DFT results

formula  symmetry  system  functional  remark  surface energy [J/m2]
NbAlO$_4$  #15  (010) face, 15.1 Å thick film  SOGGA  doubtful: it includes the strain energy of another functional's geometry  1.7
Nb2Ru3Al  P4/mmm  (110) surface, 6.6 Å film  WC  doubtful: it includes the strain energy of another functional's geometry  2.5
ordered Hg$_{0.2}$Zn$_{0.8}$Te  #44  (100) face, 8.7 Å thick film  Stillinger-Weber (force field)  -  0.6
Sn$_2$Zn$_2$Sr  #11  (100) face, 14.0 Å thick film  PET-OMat-S (machine-learned potential)  -  0.5
MgCN$_2$  #166  (10$\bar{1}$0) face, 7.5 Å thick film  LDA  doubtful: it includes the strain energy of another functional's geometry  1.6
Mg3IrAu2  P4/mmm  (110) surface, 11.0 Å film  PET-OMat-S (machine-learned potential)  -  1.1
Sn$_2$Au$_3$Sb  #15  (110) face, 13.1 Å thick film  PBEsol  -  0.8
AgPt$_2$Ru$_3$  #8  (010) face, 6.8 Å thick film  PBEsol  -  2.5
Ni$_2$PdTi$_2$  #127  (100) face, 13.5 Å thick film  TM  doubtful: it includes the strain energy of another functional's geometry  2.7
ZnNa$_2$PH  #11  (100) face, 12.0 Å thick film  LDA  doubtful: it includes the strain energy of another functional's geometry  0.4
ordered Cd$_{0.2}$Zn$_{0.8}$Te  #8  (010) face, 6.5 Å thick film  r2SCAN  -  0.3
Zn2ZrF8  C2/m  (001) surface, 8.5 Å film  HSE06  -  0.1
PrNaS$_2$  #166  (11$\bar{2}$0) face, 8.1 Å thick film  MACE-MPA-0 (machine-learned potential)  -  0.7
Mn2Rh3Si  Cmmm  (010) surface, 18.9 Å film  r2SCAN  doubtful: it includes the strain energy of another functional's geometry  1.9
Sc$_6$Se$_5$S  #12  (010) face, 5.7 Å thick film  PBEsol  -  0.9
La2Hf2O5Se2  I4/mmm  (101) surface, 8.0 Å film  HSE06  -  0.9
NiPdPtCo  #119  (100) face, 5.6 Å thick film  BLYP  doubtful: it includes the strain energy of another functional's geometry  1.2
GaPtSi  #129  (101) face, 10.1 Å thick film  LDA  doubtful: it includes the strain energy of another functional's geometry  1.1
AlNi$_3$  #59  (100) face, 8.1 Å thick film  HSE12s  doubtful: it includes the strain energy of another functional's geometry  1.9
Y3AgCu2  P4/mmm  (110) surface, 9.8 Å film  r2SCAN  -  1.1
Sc$_3$BC$_3$  #123  (110) face, 9.3 Å thick film  PET-OMat-S (machine-learned potential)  -  1.1
ThRh2B2C  I4/mmm  (100) surface, 3.8 Å film  MS-B86bl  doubtful: it includes the strain energy of another functional's geometry  2.1
TaWMo4Al2  R-3m  (11-20) surface, 6.6 Å film  r2SCAN  -  2.5
Ca3Ag2  P4/mbm  (100) surface, 16.0 Å film  HSE12s+SOC  doubtful: it includes the strain energy of another functional's geometry  0.6
SnRaLi$_2$Se$_4$  #121  (100) face, 3.6 Å thick film  r2SCAN  -  0.4
MgCs$_2$Cl$_4$  #139  (100) face, 12.6 Å thick film  PBEsol  -  0.2
HfTi5Ga6  Immm  (001) surface, 17.9 Å film  HISS  doubtful: it includes the strain energy of another functional's geometry  1.9
IrV$_{11}$  #71  (001) face, 6.2 Å thick film  PBEsol  -  3.1
Ga$_3$As$_2$Sb  #157  (10$\bar{1}$0) face, 18.5 Å thick film  r2SCAN  -  0.5
ordered InGa$_{0.5}$Al$_{0.5}$S$_3$  #15  (010) face, 7.8 Å thick film  PBEsol  -  0.3
SnAg$_2$BeS$_4$  #121  (100) face, 10.5 Å thick film  PBEsol  -  0.7
Zn$_2$CaSi$_2$  #139  (100) face, 6.3 Å thick film  HSE06  doubtful: it includes the strain energy of another functional's geometry  1.0